First-principles data

Task: estimate the LDA on r²SCAN+rVV10 geometries result for a shorted Rh(110)/t-Hf$_{0.5}$Zr$_{0.5}$O$_2$(100) (P42/nmc)/Rh(110) capacitor (8 cation planes thick, ordered alloy, clamped to the polar phase's lattice, pseudocubic indices, fourfold axis in the plane along the polar phase's long axis, fcc Rh strained to fit the film, abrupt single-domain model) (remark: not checked against measurements; the film didn't stay uniform, so its phase and any polarization are only the starting ones).
Answer: energy relative to the same capacitor with the film in the polar phase 70 meV per formula unit

Task: estimate the RPBE on r²SCAN+rVV10 geometries result for a shorted capacitor of monoclinic (P21/c) HfO2 (001) between Pt(110) electrodes (8 cation planes thick, clamped to the polar phase's lattice, twofold axis a along the polar phase's long axis, fcc Pt strained to fit the film, abrupt single-domain model) (remark: not checked against measurements; the electrode is strained by up to 6.2%; an electrode reconstructed; an electrode reconstructed in the reference capacitor).
Answer: energy relative to the same capacitor with the film in the polar phase -97 meV per formula unit and part of the energy relative to the polar capacitor that comes from the two interfaces and the field -0.20 J/m2

Task: estimate the PBEsol on r²SCAN+rVV10 geometries result for a shorted capacitor of tetragonal (P42/nmc) HfO2 (100) between Ru(0001) electrodes (8 cation planes thick, clamped to the polar phase's lattice, pseudocubic indices, fourfold axis in the plane along the polar phase's long axis, hcp Ru strained to fit the film, abrupt single-domain model) (remark: not checked against measurements; the electrode is strained by up to 6.4%; the film's middle turned polar).
Answer: energy relative to the same capacitor with the film in the polar phase 64 meV per formula unit